r2SCAN+rVV10 run on clean Si(001)-2×1, strained by +3.0% in its plane, reaction Sn (adatom) + Si (top layer) → Sn (top layer) + Si (adatom) (incorporation of an adatom), 2.51 nm² cell finished: mean Sn-host bond distance (Sn in the surface layer) = 2.70 Å